Calculated properties

ScTiAl6 [No. 225] / r2SCAN meta-GGA / formation energy from the elements: -0.4 eV atom⁻¹
BaTeCl6 [No. 148] / HSE06 hybrid DFT / calculated smallest direct band-gap energy E_g,dir: 3.66 eV
MgCuGe [No. 129], pair: Cu Ge / PET-MAD scaled to r2SCAN+rVV10, in a cluster expansion on structures that the potential relaxed and DFT didn't / fractional antisite occupancy at 1000 K from a cluster expansion fitted to a machine-learning interatomic potential and scaled to DFT: 0.0 % / energy of ordering from an MLFF-trained cluster expansion scaled to density functional theory: 197 meV atom⁻¹
Li2BiO2(OH) [No. 11] / r2SCAN+D4 / m_e*: 0.49 m0